First-principles data

MoPt3Co2 (P-6m2) by PBEsol+SOC → density of states within about 0.2 eV of the Fermi level 1.167 states/eV per atom, largest spin moment on one atom 1.874 μB, largest orbital moment on one atom, in size 0.081 μB
SrNiPdSi (P63mc) by SCAN → density of states within about 0.2 eV of the Fermi level 0.513 states/eV per atom